Calculated properties

[ωB97X-D3(BJ)] gas-phase ligand-exchange reaction Sn(C2H5)Cl3 + Zn(C2H5)2 → Sn(C2H5)2Cl2 + Zn(C2H5)Cl: internuclear separation of the reacting Sn–Cl bond in the first reactant = 2.30 Å, MBO of the reacting Sn–Cl bond in reactant 1 = 1.00, net charge on the Sn atom in reactant 1 by Hirshfeld partitioning = 0.54 e, length of the zinc–carbon bond that reacts in the second reactant = 1.96 Å, Mayer bond order of the reacting Zn-C bond in the second reactant = 0.97, Hirshfeld charge at the Zn center of the second reactant = 0.48 e
[ωB97X-D3(BJ)] intermediate in the gas-phase formation of SnClF and SiClF3 from SnCl2 and SiF4 via ligand exchange, singlet, with both the old and the new bonds: r(Sn–Cl) of the scissile bond = 2.61 Å, MBO(Sn–Cl) for the bond broken during the reaction = 0.49, r(Si–F) of the scissile bond = 1.81 Å, MBO(Si–F) for the bond broken during the reaction = 0.67, r_Sn–F (bond formed during the reaction) = 2.16 Å, Mayer bond order of the Sn–F bond formed in the reaction = 0.34